{"formula": "trigonal In4PAsSb2", "sg": "P3m1, no. 156", "case": "(11-20) facet, thickness t = 11.0 Å", "xc": "HISS+SOC", "remark": "doubtful: it includes the strain energy of another functional's geometry", "surface formation energy [J/m2]": 0.4}
{"formula": "monoclinic Ni8Co3", "sg": "C2/m, no. 12", "case": "(100) facet, thickness t = 7.5 Å", "xc": "DFT (r2SCAN)", "work function φ [eV]": 4.7}
{"formula": "monoclinic FeSc5", "sg": "C2/m, no. 12", "case": "(100) facet, thickness t = 20.4 Å", "xc": "DFT (r2SCAN)", "mean density of states in a window of roughly ±0.2 eV centred on E_F [states/eV per atom]": 1.093}
{"formula": "Al2InGaTeSe3", "sg": "Pm", "xc": "HSE06+D3(BJ)", "calculated E_g [eV]": 1.5}
{"formula": "Hg2SeTe", "sg": "I-42d", "case": "(110) surface, 9.0 Å film", "xc": "DFT (r2SCAN)", "mean NN distance [angstrom]": 2.658, "z_max − z_min of the slab's atomic positions [angstrom]": 7.415, "minimum interatomic distance [angstrom]": 2.607}
{"formula": "rhombohedral InBP2", "sg": "R3m, no. 160", "case": "(11-20) facet, thickness t = 7.3 Å", "xc": "hybrid DFT (HSE06)", "remark": "doubtful: this k-mesh is coarse for a metal", "electron affinity (EA) [eV]": 4.0}
{"formula": "monoclinic ZnY2O4", "sg": "C2/m, no. 12", "xc": "RS-DDH", "calculated widest gap in the density of states around E_F [eV]": 5.516, "calculated E_gap (HOMO-LUMO) [eV]": 5.516}
{"formula": "monoclinic Ta2Te2Se", "sg": "Pm, no. 6", "xc": "DFT (PBEsol)", "remark": "doubtful: the cell's symmetry or starting geometry may have kept it from a lower structure", "enthalpy of formation [eV atom⁻¹]": -0.4}
{"formula": "monoclinic SnIn5Ag2", "sg": "Cm, no. 8", "case": "(010) facet, thickness t = 6.4 Å", "xc": "DFT (PBEsol)", "mean NN distance [angstrom]": 2.858, "z_max − z_min of the slab's atomic positions [angstrom]": 6.487, "minimum interatomic distance [angstrom]": 2.754}
{"formula": "monoclinic Sn2Se3", "sg": "Cc, no. 9", "case": "neutral point defect V_Sn (4-fold site), in the selenium-rich limit, using a cell of 30 atoms", "xc": "hybrid DFT (HSE06)", "remark": "doubtful: it includes the strain energy of another functional's geometry", "ΔE_f [eV]": 0.7}
{"formula": "CdV2O6", "sg": "Amm2", "xc": "DFT (PBEsol)", "enthalpy of formation [eV atom⁻¹]": -2.1}
{"formula": "Sb2Se2S", "case": "sheet", "xc": "r2SCAN+D4", "remark": "doubtful", "m_h* (harmonic average over directions) [m0]": 0.584}
{"formula": "PtSbTe", "sg": "P213", "case": "(001) surface, 9.8 Å film", "xc": "DFT (PBEsol)", "work function φ [eV]": 4.5}
{"formula": "hexagonal Ag2Pd3Y3", "sg": "P6_3/mcm, no. 193", "case": "neutral point defect V_Ag, 32-atom host supercell", "xc": "rev-vdW-DF2", "mean density of states in a window of roughly ±0.4 eV centred on E_F [states/eV per atom]": 0.597}
{"formula": "K4CdBr6", "sg": "R-3c", "case": "neutral Cd vacancy, 44-atom cell, from the pure elements", "xc": "DFT (LDA)", "remark": "doubtful: it includes the strain energy of another functional's geometry", "ΔE_f [eV]": 4.9}
{"formula": "D022 Al3V", "case": "point defect W_Al (site 2 of 2), x_W = 16.7%", "xc": "DFT (r2SCAN)", "mean density of states in a window of roughly ±0.4 eV centred on E_F [states/eV per atom]": 0.578}
{"formula": "tetragonal Zn2HgMgTe4", "sg": "I-4, no. 82", "case": "point defect Ga_Zn (site 1 of 2), substituted fraction x = 1/8", "xc": "DFT (r2SCAN)", "a-axis length [angstrom]": 6.416, "cell length c [angstrom]": 12.38, "average distance from the dopant site to its 4 nearest neighbors [angstrom]": 2.685, "ΔV/V (per-atom volumes) [%]": 1.161}
{"formula": "Rh4Pt", "sg": "I4/m", "xc": "HSEsol", "mean density of states in a window of roughly ±0.4 eV centred on E_F [states/eV per atom]": 1.009}
{"formula": "Cr3Rh7", "sg": "C2/m", "xc": "DFT (PBEsol)", "remark": "not the ground state", "enthalpy of formation [eV atom⁻¹]": -0.1}
{"formula": "trigonal SnPbMgSe3", "sg": "P3m1, no. 156", "case": "(11-20) facet, thickness t = 10.3 Å", "xc": "DFT (LDA)", "IP [eV]": 4.8}
{"formula": "monoclinic Al2In3BAs6", "sg": "Cm, no. 8", "xc": "PET-OMAD-S (machine-learned potential)", "polycrystalline transverse sound velocity [km s⁻¹]": 2.505, "Debye temperature from elastic constants [K]": 289.7}
{"formula": "rhombohedral CrV3Zr2", "sg": "R-3m, no. 166", "case": "point defect Na_Zr, substituted fraction x = 1/8", "xc": "DFT (r2SCAN)", "mean density of states in a window of roughly ±0.4 eV centred on E_F [states/eV per atom]": 1.318}
{"formula": "tetragonal Rh2YbSi2", "sg": "I4/mmm, no. 139", "case": "point defect Cu_Rh, substituted fraction x = 1/10", "xc": "r2SCAN+rVV10", "substitutional energy [eV]": 2.0}
{"formula": "Rb4PtAs2", "sg": "R-3m", "case": "Sn substituting for As, 1 in 8", "xc": "hybrid DFT (HSE06)", "substitutional energy [eV]": 1.0}